{"formula": "Cs1 F6 K1 Pb2", "sg": "P4/mmm", "xc": "PBE", "density [g/cm³]": 5.02, "energy above competing phases [meV/atom]": 44, "cohesive energy [eV/atom]": 3.91}
{"formula": "V2Pt", "sg": "Pnma", "case": "no spin", "xc": "PBE", "density [g/cm³]": 11.43, "cohesive energy [eV/atom]": 5.71, "states at Fermi level [per eV per atom]": 1.72}
{"formula": "B1 Os3 Re1", "sg": "P-3m1", "xc": "r2SCAN", "density [g/cm³]": 20.26, "energy above competing phases [meV/atom]": 50, "cohesive energy [eV/atom]": 7.75, "states at Fermi level [per eV per atom]": 0.48}
{"formula": "Ba1 C6", "sg": "R-3m", "xc": "r2SCAN", "density [g/cm³]": 4.05, "cohesive energy [eV/atom]": 6.96, "states at Fermi level [per eV per atom]": 0.21}
{"formula": "CsNaTiO3", "sg": "Cmcm", "xc": "r2SCAN", "density [g/cm³]": 4.41, "energy above competing phases [meV/atom]": -4, "cohesive energy [eV/atom]": 5.14}
{"formula": "Ag1 K1 O2", "sg": "Cmcm", "xc": "PBE", "density [g/cm³]": 3.69, "energy above competing phases [meV/atom]": -47, "cohesive energy [eV/atom]": 3.11}
{"formula": "Cd2 Cl1 P3", "sg": "C2/c", "xc": "r2SCAN", "density [g/cm³]": 4.32, "energy above competing phases [meV/atom]": 2, "cohesive energy [eV/atom]": 2.76}
{"formula": "Mo1 N1 Ta1", "sg": "P4/nmm", "xc": "r2SCAN", "density [g/cm³]": 13.06, "energy above competing phases [meV/atom]": 19, "cohesive energy [eV/atom]": 7.01, "states at Fermi level [per eV per atom]": 0.23}